Calculated properties

AlGaTe2, sheet / DFT-r2SCAN / alloy formation energy referenced to the corresponding AlTe and GaTe sheets -19.36 meV/atom